Relaxed structures from a DFT study of Co on Si's site at the 30° Shockley partial in Si (Fd-3m)

They can include metastable forms and reference structures, such as a clean host or a free molecule. Learned potentials proposed many of the starting structures, and made any amorphous part.

The defect in the dipole's cell (CoSi575, charge -2, net moment 1.9 μB), relaxed in r2SCAN:
576
Lattice="20.5541 -18.8822 0.9265 19.5229 18.8822 -0.7957 0 0 15.3992" pbc="T T T"
Si 11.99 9.032 -0.319
Si 27.569 9.823 -0.265
Si 16.498 5.889 -0.153
Si 25.386 6.668 -0.171
Si 25.363 9.018 -0.184
Si 14.23 9.814 -0.205
Si 14.253 12.182 -0.183
Si 16.551 3.532 -0.085
Si 23.233 3.53 -0.066
Si 23.175 5.882 -0.124
Si 18.724 6.667 -0.124
Si 18.705 9.024 -0.14
Si 20.929 9.806 -0.135
Si 20.938 12.163 -0.106
Si 23.158 12.948 -0.132
Si 16.497 12.955 -0.117
Si 23.193 15.305 -0.065
Si 21.024 2.741 -0.045
Si 16.554 15.315 -0.042
Si 18.798 16.107 -0.018
Si 12.384 -0.414 0.145
Si 18.92 -0.398 0.086
Si 14.556 0.388 0.073
Si 21.125 0.387 0.068
Si 12.428 -2.781 0.269
Si 25.769 -2.731 0.261
Si 28.089 -6.655 0.406
Si 10.29 -6.036 0.434
Si 10.288 -3.727 0.437
Si 30.321 -5.825 0.508
Si 30.328 -3.432 0.453
Si 8.049 -6.728 0.555
Si 5.878 -2.774 0.671
Si 32.597 -2.698 0.822
Si 5.953 -0.393 0.848
Si 3.788 0.409 0.94
Si 39.544 -0.406 1.065
Si 37.351 0.397 1.118
Si 4.064 2.764 1.161
Si 6.333 3.53 1.243
Si 32.776 -0.355 1.294
Si 33.006 3.545 1.296
Si 6.378 5.895 1.319
Si 33.104 5.894 1.447
Si 8.627 6.651 1.517
Si 28.706 6.711 1.609
Si 28.688 9.048 1.632
Si 10.874 9.846 1.579
Si 9.19 -0.625 1.719
Si 10.952 2.693 1.679
Co 30.907 2.86 1.657
Si 13.134 5.88 1.678
Si 26.51 5.892 1.74
Si 15.354 9.032 1.734
Si 13.175 3.517 1.762
Si 26.565 3.538 1.805
Si 19.842 5.88 1.81
Si 15.365 6.67 1.756
Si 22.06 6.662 1.801
Si 22.037 9.016 1.787
Si 17.587 9.81 1.781
Si 24.254 9.798 1.75
Si 24.254 12.147 1.775
Si 17.604 12.17 1.81
Si 19.834 12.954 1.828
Si 24.486 0.393 1.948
Si 17.681 2.743 1.862
Si 24.362 2.747 1.855
Si 19.899 3.525 1.869
Si 19.885 15.311 1.9
Si 22.111 16.106 1.883
Si 15.601 -0.403 2.045
Si 22.28 -0.4 1.983
Si 28.873 -0.333 1.981
Si 11.25 0.367 2.041
Si 17.806 0.39 2.008
Si 17.95 -16.115 2.085
Si 20.179 -15.322 2.073
Si 20.235 -12.964 2.145
Si 20.182 -3.539 2.118
Si 15.73 -2.756 2.133
Si 22.399 -2.753 2.124
Si 15.794 -12.18 2.188
Si 22.467 -12.179 2.165
Si 15.813 -9.826 2.222
Si 22.488 -9.819 2.197
Si 18.03 -9.036 2.19
Si 24.721 -9.037 2.246
Si 18.016 -6.681 2.181
Si 24.714 -6.673 2.227
Si 13.573 -5.909 2.243
Si 20.233 -5.894 2.174
Si 13.532 -3.556 2.196
Si 26.913 -3.511 2.224
Si 11.387 -9.069 2.343
Si 26.945 -5.878 2.304
Si 9.173 -2.885 2.329
Si 29.137 -2.674 2.312
Si 29.2 -9.849 2.402
Si 11.377 -6.731 2.37
Si 30.912 0.717 2.353
Si 31.446 -6.653 2.464
Si 6.943 -5.957 2.5
Si 6.963 -3.618 2.546
Si 33.695 -5.895 2.658
Si 33.736 -3.53 2.73
Si 7.258 0.365 2.697
Si 36.005 -2.768 2.815
Si 2.715 -0.406 2.858
Si 0.523 0.398 2.908
Si 36.27 -0.413 3.035
Si 34.103 0.388 3.125
Si 7.48 2.706 3.151
Si 34.114 2.769 3.225
Si 32.004 6.677 3.394
Si 9.751 3.434 3.536
Si 29.768 3.609 3.455
Si 9.753 5.826 3.475
Si 29.777 5.938 3.524
Si 11.99 9.033 3.531
Si 11.988 6.652 3.577
Si 14.228 9.818 3.647
Si 27.583 9.808 3.583
Si 14.319 2.734 3.727
Si 16.493 5.884 3.697
Si 23.183 5.881 3.723
Si 18.719 6.665 3.726
Si 25.395 6.67 3.672
Si 18.704 9.023 3.709
Si 25.369 9.02 3.664
Si 20.929 9.807 3.714
Si 14.248 12.188 3.671
Si 20.943 12.164 3.741
Si 16.492 12.957 3.738
Si 23.167 12.95 3.715
Si 21.03 2.741 3.803
Si 27.622 2.765 3.76
Si 16.544 3.525 3.767
Si 23.239 3.526 3.779
Si 16.543 15.316 3.814
Si 23.215 15.308 3.779
Si 18.784 16.108 3.838
Si 18.959 -0.399 3.923
Si 25.525 -0.403 3.923
Si 21.163 0.387 3.904
Si 27.693 0.4 3.866
Si 21.269 -16.115 3.989
Si 16.825 -15.32 4.014
Si 23.514 -15.322 4.018
Si 19.059 -2.754 4.032
Si 12.232 -0.431 4.05
Si 14.445 0.385 3.953
Si 16.9 -12.967 4.094
Si 23.574 -12.963 4.093
Si 19.123 -12.179 4.076
Si 19.141 -9.822 4.111
Si 21.365 -9.038 4.118
Si 21.35 -6.682 4.107
Si 16.902 -5.9 4.107
Si 23.575 -5.901 4.136
Si 16.851 -3.546 4.056
Si 23.525 -3.545 4.071
Si 12.421 -2.777 4.126
Si 25.743 -2.749 4.112
Si 25.817 -12.187 4.161
Si 12.5 -9.867 4.232
Si 25.844 -9.819 4.184
Si 14.703 -9.046 4.157
Si 14.692 -6.694 4.154
Si 28.084 -9.036 4.299
Si 28.092 -6.656 4.254
Si 10.246 -5.918 4.291
Si 10.229 -3.556 4.301
Si 30.342 -3.443 4.294
Si 8.047 -6.728 4.407
Si 30.329 -5.832 4.353
Si 5.919 -2.793 4.513
Si 6.133 -0.43 4.636
Si 32.627 -2.731 4.659
Si 3.925 0.391 4.743
Si 30.929 0.588 4.779
Si 32.989 -0.407 5.039
Si 39.486 -0.405 4.953
Si 37.291 0.396 5.014
Si 4.083 2.756 4.998
Si 6.347 3.52 5.076
Si 33.093 3.595 5.211
Si 6.386 5.888 5.159
Si 33.123 5.932 5.3
Si 30.886 2.861 5.356
Si 8.632 6.649 5.362
Si 10.874 9.847 5.43
Si 10.925 2.679 5.544
Si 13.126 5.87 5.531
Si 28.702 6.697 5.483
Si 28.688 9.038 5.496
Si 13.161 3.502 5.616
Si 26.498 5.894 5.599
Si 15.36 6.662 5.606
Si 22.061 6.662 5.646
Si 15.352 9.026 5.581
Si 22.036 9.015 5.635
Si 17.587 9.805 5.63
Si 24.253 9.795 5.599
Si 24.25 12.144 5.628
Si 28.975 -0.366 5.726
Si 17.685 2.743 5.709
Si 24.327 2.743 5.727
Si 19.901 3.526 5.717
Si 26.517 3.543 5.67
Si 19.844 5.881 5.657
Si 17.608 12.165 5.656
Si 19.839 12.952 5.674
Si 19.893 15.31 5.741
Si 22.121 16.107 5.723
Si 17.83 0.39 5.829
Si 24.442 0.389 5.843
Si 17.922 -16.115 5.925
Si 20.16 -15.321 5.92
Si 15.635 -0.405 5.85
Si 22.247 -0.405 5.862
Si 20.227 -12.964 5.994
Si 15.81 -12.167 6.036
Si 22.459 -12.178 6.017
Si 22.484 -9.818 6.047
Si 18.033 -9.033 6.041
Si 18.014 -6.68 6.035
Si 20.23 -5.896 6.026
Si 13.538 -3.563 6.043
Si 20.177 -3.541 5.97
Si 15.735 -2.759 5.974
Si 22.392 -2.757 5.978
Si 11.097 0.348 5.991
Si 15.817 -9.817 6.072
Si 24.719 -9.037 6.097
Si 24.713 -6.674 6.076
Si 13.577 -5.916 6.083
Si 26.913 -3.516 6.07
Si 29.147 -2.696 6.147
Si 29.201 -9.85 6.25
Si 11.386 -9.081 6.161
Si 11.38 -6.742 6.167
Si 26.947 -5.881 6.151
Si 31.442 -6.653 6.318
Si 9.146 -2.873 6.306
Si 6.937 -5.96 6.353
Si 6.945 -3.623 6.425
Si 33.689 -5.895 6.519
Si 33.728 -3.527 6.601
Si 35.992 -2.764 6.676
Si 2.776 -0.405 6.654
Si 0.582 0.398 6.716
Si 7.095 0.394 6.651
Si 36.157 -0.401 6.934
Si 9.146 -0.62 6.962
Si 33.951 0.417 7.044
Si 7.452 2.725 7.02
Si 34.14 2.782 7.125
Si 9.746 5.832 7.329
Si 32.024 6.707 7.253
Si 9.736 3.444 7.391
Si 29.847 3.543 7.378
Si 29.822 5.901 7.379
Si 11.984 6.652 7.428
Si 11.99 9.031 7.38
Si 27.569 9.817 7.426
Si 16.498 5.887 7.546
Si 25.382 6.67 7.526
Si 25.362 9.018 7.516
Si 14.231 9.812 7.495
Si 14.255 12.179 7.517
Si 14.333 2.735 7.574
Si 27.656 2.766 7.577
Si 16.554 3.531 7.616
Si 23.216 3.529 7.642
Si 23.171 5.882 7.576
Si 18.724 6.666 7.576
Si 18.705 9.023 7.559
Si 20.929 9.805 7.564
Si 20.938 12.162 7.593
Si 23.158 12.948 7.567
Si 16.499 12.953 7.582
Si 23.194 15.305 7.633
Si 25.63 -0.395 7.744
Si 27.84 0.419 7.657
Si 21.012 2.739 7.661
Si 16.558 15.313 7.656
Si 18.801 16.106 7.682
Si 21.279 -16.115 7.825
Si 12.384 -0.415 7.843
Si 18.917 -0.401 7.786
Si 14.556 0.387 7.772
Si 21.12 0.385 7.768
Si 16.846 -15.322 7.879
Si 23.523 -15.325 7.855
Si 16.901 -12.964 7.949
Si 23.579 -12.965 7.935
Si 19.124 -12.178 7.929
Si 16.844 -3.542 7.909
Si 23.532 -3.537 7.92
Si 19.052 -2.754 7.885
Si 25.823 -12.195 8.005
Si 19.143 -9.821 7.961
Si 25.845 -9.825 8.032
Si 14.705 -9.04 8.009
Si 21.368 -9.036 7.969
Si 14.684 -6.689 8.007
Si 21.355 -6.678 7.956
Si 16.895 -5.896 7.959
Si 23.581 -5.895 7.985
Si 12.428 -2.782 7.968
Si 25.757 -2.745 7.959
Si 12.491 -9.827 8.085
Si 28.083 -9.039 8.149
Si 28.087 -6.659 8.105
Si 10.29 -6.039 8.13
Si 10.288 -3.729 8.135
Si 30.322 -5.833 8.208
Si 30.324 -3.443 8.151
Si 8.05 -6.731 8.251
Si 5.878 -2.772 8.369
Si 32.596 -2.712 8.527
Si 5.953 -0.392 8.547
Si 3.788 0.409 8.638
Si 39.554 -0.408 8.765
Si 37.364 0.396 8.816
Si 4.064 2.764 8.855
Si 6.334 3.53 8.941
Si 32.817 -0.371 8.982
Si 6.378 5.895 9.018
Si 33.112 3.605 9.103
Si 33.129 5.944 9.162
Si 8.627 6.65 9.216
Si 28.7 6.718 9.301
Si 28.687 9.056 9.327
Si 10.875 9.844 9.279
Si 9.19 -0.624 9.417
Si 10.952 2.693 9.378
Si 30.902 2.88 9.35
Si 13.134 5.88 9.378
Si 26.504 5.897 9.441
Si 15.355 9.03 9.433
Si 13.175 3.517 9.461
Si 26.551 3.544 9.508
Si 19.842 5.88 9.511
Si 15.366 6.668 9.456
Si 22.06 6.663 9.502
Si 22.037 9.016 9.487
Si 17.588 9.809 9.481
Si 24.254 9.798 9.45
Si 24.254 12.148 9.474
Si 17.605 12.169 9.51
Si 19.835 12.953 9.527
Si 17.681 2.743 9.567
Si 24.352 2.746 9.563
Si 19.899 3.526 9.578
Si 19.887 15.31 9.599
Si 22.113 16.106 9.583
Si 15.602 -0.402 9.745
Si 22.274 -0.4 9.685
Si 28.829 -0.372 9.662
Si 11.25 0.367 9.74
Si 17.807 0.39 9.709
Si 24.478 0.392 9.652
Si 17.96 -16.116 9.774
Si 20.186 -15.321 9.767
Si 20.238 -12.964 9.842
Si 20.182 -3.537 9.818
Si 15.731 -2.756 9.833
Si 22.398 -2.753 9.825
Si 15.818 -12.161 9.892
Si 22.468 -12.18 9.864
Si 15.821 -9.812 9.923
Si 22.487 -9.82 9.896
Si 18.038 -9.029 9.89
Si 24.72 -9.04 9.946
Si 18.018 -6.676 9.881
Si 24.71 -6.678 9.926
Si 13.574 -5.909 9.941
Si 20.235 -5.892 9.873
Si 13.532 -3.556 9.894
Si 26.902 -3.524 9.925
Si 11.388 -9.067 10.039
Si 26.941 -5.887 10.004
Si 9.173 -2.885 10.026
Si 29.126 -2.7 10.009
Si 30.891 0.622 9.973
Si 29.2 -9.85 10.102
Si 11.377 -6.728 10.067
Si 31.447 -6.656 10.165
Si 6.942 -5.955 10.194
Si 6.963 -3.616 10.243
Si 33.697 -5.901 10.359
Si 33.74 -3.536 10.434
Si 7.258 0.364 10.397
Si 36.011 -2.773 10.514
Si 2.718 -0.407 10.558
Si 0.528 0.398 10.61
Si 36.288 -0.418 10.734
Si 34.123 0.383 10.829
Si 7.479 2.706 10.85
Si 34.202 2.766 10.975
Si 32.029 6.717 11.11
Si 9.75 3.434 11.235
Si 29.803 3.72 11.25
Si 9.753 5.826 11.175
Si 29.788 6.029 11.237
Si 11.99 9.032 11.232
Si 11.988 6.652 11.277
Si 14.229 9.815 11.346
Si 27.58 9.819 11.277
Si 14.317 2.735 11.428
Si 27.664 2.777 11.436
Si 16.492 5.884 11.398
Si 23.184 5.882 11.425
Si 18.719 6.666 11.427
Si 25.395 6.672 11.376
Si 18.704 9.023 11.409
Si 25.369 9.023 11.365
Si 20.929 9.807 11.414
Si 14.249 12.184 11.372
Si 20.944 12.165 11.441
Si 16.492 12.955 11.438
Si 23.167 12.95 11.415
Si 21.04 2.743 11.511
Si 16.542 3.526 11.469
Si 23.254 3.528 11.494
Si 16.545 15.314 11.515
Si 23.216 15.308 11.48
Si 18.786 16.106 11.537
Si 18.961 -0.395 11.626
Si 25.531 -0.393 11.624
Si 21.167 0.39 11.61
Si 27.705 0.409 11.562
Si 21.279 -16.116 11.683
Si 16.886 -15.316 11.725
Si 23.52 -15.322 11.715
Si 19.062 -2.749 11.733
Si 12.232 -0.43 11.749
Si 14.445 0.385 11.653
Si 16.917 -12.959 11.799
Si 23.576 -12.963 11.792
Si 19.136 -12.174 11.778
Si 19.147 -9.817 11.811
Si 21.371 -9.034 11.819
Si 21.354 -6.677 11.807
Si 16.907 -5.893 11.807
Si 23.58 -5.896 11.836
Si 16.855 -3.54 11.757
Si 23.53 -3.539 11.772
Si 12.421 -2.776 11.825
Si 25.749 -2.741 11.814
Si 25.819 -12.187 11.861
Si 12.509 -9.834 11.936
Si 25.845 -9.819 11.884
Si 14.715 -9.03 11.859
Si 14.697 -6.681 11.855
Si 28.084 -9.036 12
Si 28.092 -6.656 11.954
Si 10.246 -5.913 11.988
Si 10.229 -3.552 11.999
Si 30.342 -3.447 11.994
Si 8.045 -6.719 12.102
Si 30.329 -5.835 12.053
Si 5.92 -2.793 12.213
Si 6.134 -0.43 12.337
Si 32.627 -2.727 12.357
Si 3.926 0.391 12.444
Si 30.94 0.635 12.431
Si 32.985 -0.398 12.732
Si 39.489 -0.408 12.654
Si 37.295 0.394 12.72
Si 4.083 2.756 12.699
Si 6.347 3.519 12.776
Si 33.145 3.612 12.917
Si 6.386 5.888 12.86
Si 33.14 5.951 13.011
Si 30.941 2.891 13.093
Si 8.632 6.649 13.062
Si 10.873 9.848 13.13
Si 10.923 2.679 13.244
Si 13.125 5.87 13.231
Si 28.695 6.742 13.192
Si 28.686 9.073 13.195
Si 13.159 3.502 13.316
Si 26.508 5.9 13.299
Si 15.359 6.662 13.306
Si 22.062 6.663 13.347
Si 15.352 9.026 13.282
Si 22.037 9.016 13.335
Si 17.587 9.806 13.33
Si 24.253 9.796 13.3
Si 24.25 12.145 13.329
Si 28.998 -0.342 13.415
Si 17.686 2.745 13.409
Si 24.382 2.752 13.432
Si 19.902 3.527 13.418
Si 26.596 3.549 13.388
Si 19.844 5.882 13.357
Si 17.608 12.166 13.357
Si 19.839 12.952 13.374
Si 19.893 15.31 13.442
Si 22.122 16.107 13.423
Si 17.831 0.392 13.53
Si 17.965 -16.119 13.632
Si 20.189 -15.32 13.622
Si 15.635 -0.402 13.55
Si 22.261 -0.396 13.565
Si 24.46 0.398 13.55
Si 20.235 -12.962 13.697
Si 15.826 -12.155 13.738
Si 22.465 -12.174 13.718
Si 22.489 -9.814 13.748
Si 18.041 -9.025 13.742
Si 18.019 -6.673 13.735
Si 20.236 -5.889 13.726
Si 13.54 -3.557 13.743
Si 20.183 -3.535 13.671
Si 15.737 -2.755 13.674
Si 22.399 -2.75 13.679
Si 11.096 0.348 13.691
Si 15.826 -9.806 13.774
Si 24.723 -9.032 13.798
Si 24.719 -6.668 13.776
Si 13.58 -5.908 13.784
Si 26.923 -3.503 13.77
Si 29.158 -2.678 13.844
Si 11.389 -9.062 13.865
Si 11.382 -6.728 13.868
Si 26.952 -5.872 13.851
Si 29.201 -9.85 13.95
Si 31.442 -6.651 14.02
Si 9.146 -2.873 14.006
Si 6.937 -5.959 14.054
Si 6.945 -3.622 14.125
Si 33.689 -5.894 14.216
Si 33.726 -3.527 14.302
Si 35.991 -2.765 14.374
Si 2.776 -0.405 14.355
Si 0.582 0.397 14.419
Si 7.095 0.393 14.351
Si 36.143 -0.401 14.632
Si 9.146 -0.62 14.663
Si 7.45 2.724 14.721
Si 33.935 0.416 14.753
Si 34.185 2.776 14.815
Si 9.746 5.832 15.029
Si 32.03 6.733 14.955
Si 9.735 3.444 15.092
Si 29.829 5.94 15.067
Si 11.984 6.652 15.128
Si 29.991 3.607 15.161
Si 14.332 2.735 15.273
Si 27.77 2.795 15.314
Si 25.665 -0.377 15.446
Si 27.885 0.445 15.369
Si 21.285 -16.116 15.534
Si 16.877 -15.321 15.57
Si 23.527 -15.325 15.559
Si 23.581 -12.965 15.637
Si 19.127 -12.175 15.63
Si 16.847 -3.538 15.608
Si 23.543 -3.528 15.62
Si 19.054 -2.751 15.584
Si 16.905 -12.964 15.651
Si 25.824 -12.193 15.705
Si 19.146 -9.818 15.662
Si 25.847 -9.823 15.732
Si 14.711 -9.029 15.709
Si 21.371 -9.031 15.67
Si 14.688 -6.682 15.708
Si 21.36 -6.673 15.656
Si 16.898 -5.891 15.659
Si 23.587 -5.887 15.685
Si 12.498 -9.809 15.784
Si 28.084 -9.036 15.849
